monoclinic C7H7ClN2O3 in C2/c
functional: r2SCAN+rVV10
H–O nearest-neighbor distance: 0.98 angstrom
C–H nearest-neighbor distance: 1.08 angstrom
distance between nearest nitrogen atoms: 1.10 angstrom
C–O nearest-neighbor distance: 1.22 angstrom
C–N nearest-neighbor distance: 1.37 angstrom
distance between nearest carbon atoms: 1.38 angstrom

monoclinic V2Zn in P21/m
functional: r²SCAN
volume per atom: 13.8 Å3/atom

rhombohedral V2SnC in R-3m
functional: r²SCAN
400–700 nm absorption cross section per volume of a sphere in water in the small-particle limit: 14 μm²/μm³
700–1350 nm absorption cross section per volume of a sphere in water in the small-particle limit: 5.1 μm²/μm³

hexagonal HfN in P63/mmc
functional: r²SCAN
real part of the relative permittivity at 633 nm: 2.1
imaginary permittivity ε″ at 633 nm: 4.5